{"formula": "ZrTi5NbBi", "sg": "Amm2", "xc": "r2SCAN+SOC", "theoretical band gap E_g [eV]": 0.0}
{"formula": "MnFe2ZnN", "sg": "#123", "case": "neutral vacancy on the nitrogen sublattice, 30-atom simulation cell", "xc": "vdW-DF2", "electronic density of states near the Fermi level (within about 0.4 eV) [states/eV per atom]": 1.027, "spin polarization near E_F [%]": -20.47, "net magnetic moment of the simulation cell (spin only) [μ_B]": 32.73, "largest local magnetic moment (spin contribution) [μ_B]": 2.682}
{"formula": "Zr2InAl", "sg": "#123", "xc": "r²SCAN", "lattice constant a [Å]": 3.074, "cell length c [Å]": 8.714, "calculated density [g/cc]": 6.537, "average nearest-neighbor distance [Å]": 2.987, "minimum distance between any two atoms [Å]": 2.958}
{"formula": "hexagonal gallium(III) nitride", "case": "substitutional tellurium impurity at the gallium site, 1 of 18 replaced", "xc": "r²SCAN", "theoretical largest eigenvalue gap in the neighborhood of the Fermi level [eV]": 0.847, "theoretical gap between the highest occupied and lowest unoccupied levels [eV]": 0.000, "measured": "undoped GaN (hexagonal, P63mc): band gap = 3.5 eV (0 K)"}
{"formula": "D022 tantalum trialuminide", "case": "substitutional titanium impurity at the aluminum site (site 1 of 2), 6.67% Ti doping", "xc": "r²SCAN", "electronic density of states near the Fermi level (within about 0.4 eV) [states/eV per atom]": 0.246}
{"formula": "NbAgIn2", "sg": "#123", "case": "neutral vacancy on the silver sublattice, 32-atom simulation cell", "xc": "r2SCAN+D3(BJ)", "electronic density of states near the Fermi level (within about 0.4 eV) [states/eV per atom]": 0.322}
{"formula": "In3Se2", "sg": "#43", "case": "(100)-oriented surface, slab thickness = 9.1 Å", "xc": "r²SCAN", "electronic density of states near the Fermi level (within about 0.2 eV) [states/eV per atom]": 0.351}
{"formula": "TaNb5P6", "sg": "#5", "case": "neutral vacancy on the phosphorus sublattice (site 2 of 4), 36-atom simulation cell", "xc": "r²SCAN", "average outward movement of the atoms coordinating the defect site [Å]": 0.018, "max. displacement of host atoms [Å]": 0.054}
{"formula": "Tl2HgSnTe4", "sg": "#121", "case": "(100)-oriented surface, slab thickness = 4.2 Å", "xc": "WC", "IP [eV]": 5.1}
{"formula": "ScCuIn", "sg": "#157", "case": "neutral vacancy on the copper sublattice (next to 6 In and 3 Sc), 27-atom supercell, referenced to the pure elements", "xc": "r²SCAN", "formation energy E_f [eV]": 0.3}
{"formula": "Na2TlPS4", "sg": "#121", "case": "(100)-oriented surface, slab thickness = 7.0 Å", "xc": "r2SCAN+rVV10", "theoretical band gap E_g [eV]": 2.8}
{"formula": "Ca2IrInN", "sg": "#123", "case": "substitutional oxygen impurity at the nitrogen site, 1 of 6 replaced", "xc": "MS-B86bl", "remark": "doubtful: it includes the strain energy of another functional's geometry", "ΔE_sub [eV]": -1.7}